{"compound": "antipolar Pbca phase of ZrO2 with Ga and Nb substituted on 3.12% and 3.12% of the cation sites, respectively", "system": "stress-free, one quasi-random Zr30GaNbO64 cell", "method": "DFT-LDA", "remark": "not checked against measurements", "energy relative to the polar orthorhombic Pca2_1 phase [meV per formula unit]": -10.0}
{"compound": "isolated C⁰–Ni⁰ atom pair", "system": "lowest electronic state found", "method": "scalar-relativistic r2SCAN", "highest occupied molecular orbital energy at a separation of 1.4 Å [eV]": -5.22}